Computed values

in-plane diffusion of Cl in the Σ = 7 (321)[-111] symmetric tilt grain boundary of Ir (fcc) | PBEsol (remark: the same calculation in r2SCAN missed its lab check) | energy of the segregated solute minus that at its most stable site in bulk Ir: -2.20 eV